First-principles data

Calculations on interstitial Ru in 2H-MoTe2 (P63/mmc) with r2SCAN+rVV10 yield a Q_Bader(Ru), q = +1 of -0.21 e, a Q_Bader(Ru), q = -1 of -0.22 e and a Q_Bader(Ru), q = -2 of -0.23 e. With r2SCAN+rVV10, we obtain for the point defect Ru_{i} in cubic CdMg3Te4 (P-43m) (atomically ordered alloy) a Q_Bader(Ru), q = +2 of 0.12 e, a Q_Bader(Ru), q = +1 of -0.09 e, a Q_Bader(Ru), q = 0 of -0.32 e and a Q_Bader(Ru), q = -1 of -0.73 e.